Calculated properties

RbNaAg2Te2 (space group P-3m1) | PBEsol | formation energy: -0.55 eV per atom
Fe3U2Ge (space group No. 194) | LDA (remark: doubtful: it includes the strain energy of another functional's geometry) | formation energy: -0.36 eV per atom
Ag5La (space group No. 216) | AM05 (remark: doubtful: it includes the strain energy of another functional's geometry) | formation energy: -0.17 eV per atom
SrGe5Te6 (space group No. 12) | PBEsol | formation energy: -0.31 eV per atom
Pt2CoTi3Si3 (space group No. 156) | HSE06 (remark: doubtful: it includes the strain energy of another functional's geometry) | formation energy: -0.45 eV per atom
Sc4YBN6 (space group No. 10) | PBEsol | formation energy: -1.33 eV per atom
V3Mo5 (space group No. 65) | r2SCAN (remark: doubtful: it includes the strain energy of another functional's geometry) | formation energy: -0.12 eV per atom
Nb3WS4Se2Te2 (space group No. 156) | r2SCAN+D3(BJ) | formation energy: -0.86 eV per atom